Computed values

With RPBE//rev-vdW-DF2, we obtain for CNC(CH2)NC* → CH2CNC* + CN* on Ru(0001) with 3.9 CN/nm² preadsorbed (1.02 nm² of surface per periodic cell) (remark: the layer rearranges into a higher form than its reference, and a lower one may exist) an activation energy (E_a) relative to the adsorbed reactant state of 1.13 eV and a reverse E_a relative to isolated adsorbed products of 0.57 eV.
With optB88-vdW//rev-vdW-DF2, we obtain for the dissociation of adsorbed CH3C(C)O into adsorbed CH2C(C)O and H on Mo(321) (remark: the same calculation in rev-vdW-DF2 missed its lab check) an activation energy (E_a) relative to the adsorbed reactant state of 0.66 eV.